When MoWN (I-4m2) is calculated with GGA-PBEsol, the average volume per atom is 11.9 Å³/atom.

We ran PET-OMAD-S (machine-learned potential) on Ga2NP (P3m1) and found that its bulk modulus is 108 GPa.

We ran LDA on orthorhombic CoP and found that its near-Fermi-level density of states (DOS, window half-width ≈ 0.4 eV) is 0.483 states/eV per atom.

When a (1 1 1) slab of L12 PdFe3 (Pm-3m) (4.3 Å thin film) is calculated with WC (remark: doubtful: it includes the strain energy of another functional's geometry), the γ_surf is 2.15 J m-2.